Computed values

At the r2SCAN meta-GGA level, Pb at the Ga position in Ga₄NPAs₂ in No. 121 (1 out of 16) shows a substitution energy of 2.2 eV.
At the GGA-PBEsol level, Na substituting for Sr in Sr2Pt3Sn in R-3m (1 in 8) shows a substitution energy of 0.9 eV.
According to MACE-MPA-0 (machine-learned potential), Sn at the Bi position in Ti₂Bi in No. 139 (1 out of 10) has a substitution energy of -0.5 eV.
According to r2SCAN meta-GGA, Ag at the Pt position (site 2 of 2) in Ti₂MnFePt₂Ga₂ in No. 115 (1 out of 8) (remark: doubtful) has a substitution energy of 2.4 eV.
At the DFT-LDA level, Ge at the Si position in Cu₂CdSiS₄ in No. 31 (1 out of 4) (remark: doubtful: it includes the strain energy of another functional's geometry) shows a substitution energy of 0.9 eV.
At the SevenNet-l3i5 (machine-learned potential) level, Al at the Si position (next to 10 Mo) in WMo₉Ge₄Si₂ in No. 1 (1 out of 4) shows a substitution energy of 0.5 eV.
At the r2SCAN meta-GGA level, Bi substituting for Te (next to 3 Pb and 3 Sn) in Pb3Sn2HgTe6 in P-1 (1 in 18) (remark: doubtful: it includes the strain energy of another functional's geometry) shows a substitution energy of 1.2 eV.
According to HSE06 hybrid DFT, Bi substituting for Mo (site 3 of 3) in Mo7CrN8 in P3m1 (1 in 14) (remark: doubtful: it includes the strain energy of another functional's geometry) has a substitution energy of 5.0 eV.
According to r2SCAN meta-GGA, Y at the Nb position in alpha-NbPd₃ (1 out of 9) has a substitution energy of -1.5 eV.
According to DFT-LDA, Ag at the Cu position in orthorhombic Cu₂ZnGeS₄ (1 out of 8) (remark: doubtful: it includes the strain energy of another functional's geometry) has a substitution energy of 0.7 eV.
At the r2SCAN meta-GGA level, Si at the Ge position (4-fold site) in Ca₂Pd₄SnGe₃ in No. 115 (1 out of 12) shows a substitution energy of 0.0 eV.
According to PET-OMat-S (machine-learned potential), Se at the As position in CdSnPAs in No. 24 (1 out of 8) has a substitution energy of -0.4 eV.
According to HSE06 hybrid DFT, Al at the Mg position in CaMgGa₂ in No. 123 (1 out of 8) (remark: doubtful) has a substitution energy of 0.3 eV.
According to HSE06 hybrid DFT, Sr at the Na position (site 1 of 2) in NaSe₂ in No. 122 (1 out of 16) (remark: doubtful: it includes the strain energy of another functional's geometry) has a substitution energy of -1.3 eV.
At the r2SCAN+rVV10 level, Si substituting for C in YScCS in R3m (1 in 13) shows a substitution energy of 1.3 eV.
According to MACE-MPA-0 (machine-learned potential), In substituting for Pd (next to 2 Pd, 6 Ru and 4 Ta) in Ta2Ru3Pd3 in Pmmm (1 in 12) has a substitution energy of 0.8 eV.
At the MACE-MPA-0 (machine-learned potential) level, Si substituting for B (site 4 of 5) in In2B5N7 in Cm (1 in 15) shows a substitution energy of -0.1 eV.
At the r2SCAN meta-GGA level, Ti at the Ga position (site 2 of 2) in monoclinic Ga₂Se₃ (1 out of 12) shows a substitution energy of -0.6 eV.
At the GGA-PBEsol level, Cd substituting for Au in AuCu in Pmma (1 in 16) shows a substitution energy of 0.0 eV.
At the WC level, Ca substituting for Mg in MgW2O6 in Pmn21 (1 in 4) (remark: doubtful: it includes the strain energy of another functional's geometry) shows a substitution energy of -1.8 eV.
According to r2SCAN meta-GGA, Fe at the vanadium position in CaV₂O₅ in No. 59 (1 out of 8) (remark: not the ground state) has a substitution energy of 3.4 eV.
At the r2SCAN+SOC level, Lu at the Sn position in fluorite-type PtSn₂ (1 out of 16) shows a substitution energy of -2.2 eV.
According to HSE06 hybrid DFT, Au at the vanadium position (12-fold site) in V₃B₂ in No. 127 (1 out of 18) (remark: doubtful: it includes the strain energy of another functional's geometry) has a substitution energy of 2.8 eV.
According to HSE06 hybrid DFT, In at the Ga position in CsGaSe₂ in No. 15 (1 out of 8) has a substitution energy of 0.3 eV.